DFT results

tetragonal BaLaTe$_2$ (space group P4/mmm, no. 123), neutral La vacancy defect, vs. pure elements, 32 atoms/cell by r²SCAN => defect formation energy 1.4 eV
rhombohedral AgIn$_4$SbSe$_8$ (space group R3m, no. 160), neutral Se vacancy defect (next to 1 Ag and 3 In), vs. pure elements, 28 atoms/cell by r²SCAN => defect formation energy 2.7 eV
monoclinic Ge$_7$Se$_8$Sn (space group Pm, no. 6), neutral Ge vacancy defect (site 1 of 7), vs. pure elements, 32 atoms/cell by PET-MAD-S 1.6 (machine-learned potential) (remark: doubtful: it includes the strain energy of another functional's geometry) => defect formation energy 1.2 eV
cubic Hf$_2$Pd (space group Fd$\bar{3}$m, no. 227), neutral N in an interstitial position, in the hafnium-rich limit, using a cell of 24 atoms by r²SCAN (remark: doubtful) => defect formation energy -4.6 eV
monoclinic Ag$_2$CrGaO$_4$ (space group C2/m, no. 12), neutral Ag vacancy defect, vs. pure elements, 32 atoms/cell by r²SCAN => defect formation energy 1.2 eV
tetragonal BaCaSb (space group P4/nmm, no. 129), neutral Sb vacancy defect, vs. pure elements, 24 atoms/cell by optB88-vdW (remark: doubtful: it includes the strain energy of another functional's geometry) => defect formation energy 4.1 eV
orthorhombic HfNb$_6$Ta (space group Amm2, no. 38), neutral Ta-on-Nb antisite defect (site 2 of 4), vs. pure elements, 32 atoms/cell by PET-OMat-S (machine-learned potential) => defect formation energy 0.0 eV
cubic Fe$_{15}$Pd (space group Pm$\bar{3}$m, no. 221), neutral Fe vacancy defect (site 4 of 4), in the iron-rich limit, using a cell of 32 atoms by PET-OMat-S (machine-learned potential) => defect formation energy 2.0 eV
triclinic Ge$_3$Se$_2$Sn$_3$Te$_4$ (space group P1, no. 1), neutral Te vacancy defect (site 3 of 4), vs. pure elements, 24 atoms/cell by LDA (remark: doubtful: it includes the strain energy of another functional's geometry) => defect formation energy 2.6 eV
Cd4HgZnSe6 (space group P3m1), neutral Cd-on-Hg antisite, 48-atom cell, from the pure elements by r²SCAN => defect formation energy -1.0 eV
hexagonal AuC$_2$GaTi$_4$ (space group P$\bar{6}$m2, no. 187), neutral C vacancy defect, vs. pure elements, 32 atoms/cell by PET-OMAD-S (machine-learned potential) => defect formation energy 2.9 eV
SrTa2O6 (space group P4/mmm), neutral Ta vacancy, 36-atom cell, from the pure elements by HSE (remark: doubtful: it includes the strain energy of another functional's geometry) => defect formation energy 15.8 eV
tetragonal AsCu$_4$LaP$_2$ (space group P4/nmm, no. 129), neutral P-on-Cu antisite defect, vs. pure elements, 32 atoms/cell by r²SCAN => defect formation energy 2.1 eV
tetragonal MgRh$_2$Zn (space group P4/mmm, no. 123), neutral Mg-on-Zn antisite defect, vs. pure elements, 32 atoms/cell by optPBE-vdW (remark: doubtful: it includes the strain energy of another functional's geometry) => defect formation energy -0.1 eV
triclinic GaIn$_3$La$_3$ (space group P$\bar{1}$, no. 2), neutral Ga vacancy defect, vs. pure elements, 28 atoms/cell by r²SCAN+rVV10 => defect formation energy 2.1 eV
TaNbW2C3 (space group R3m), neutral W-on-Nb antisite, 28-atom cell, from the pure elements by HSE (remark: doubtful: it includes the strain energy of another functional's geometry) => defect formation energy 1.2 eV
trigonal HfSTe$_7$Zr$_3$ (space group P3m1, no. 156), neutral Zr vacancy defect (site 2 of 3), vs. pure elements, 48 atoms/cell by HSE06+D3(BJ) (remark: doubtful: it includes the strain energy of another functional's geometry) => defect formation energy 6.2 eV
rhombohedral KScSeTe (space group R3m, no. 160), neutral K vacancy defect, vs. pure elements, 28 atoms/cell by GGA-PBEsol => defect formation energy 2.1 eV
orthorhombic H$_4$O$_4$P$_2$Zn (space group Pmma, no. 51), neutral P self-interstitial, vs. pure elements, 44 atoms/cell by r²SCAN+D3(BJ) => defect formation energy 1.5 eV
rhombohedral platinum sesquisulfide (space group R$\bar{3}$m, no. 166), neutral S vacancy defect (site 2 of 3), in the sulfur-rich limit, using a cell of 30 atoms by r²SCAN+D3(BJ)+SOC (remark: doubtful: it includes the strain energy of another functional's geometry) => defect formation energy 2.3 eV
monoclinic S$_5$Se$_3$VW$_3$ (space group Pm, no. 6), neutral W vacancy defect (site 3 of 3), vs. pure elements, 24 atoms/cell by r²SCAN+rVV10 => defect formation energy 5.5 eV
Rb5AgSb2 (space group R-3m), neutral Ag vacancy, 32-atom cell, from the pure elements by LDA (remark: doubtful: it includes the strain energy of another functional's geometry) => defect formation energy 1.2 eV
triclinic Ga$_2$SSe$_3$Zn (space group P1, no. 1), neutral Se vacancy defect (site 1 of 3), vs. pure elements, 35 atoms/cell by GGA-PBEsol => defect formation energy 2.5 eV
trigonal AsGa$_3$In$_3$Sb$_5$ (space group P3m1, no. 156), neutral In vacancy defect (site 1 of 3), vs. pure elements, 36 atoms/cell by r²SCAN (remark: doubtful) => defect formation energy 2.4 eV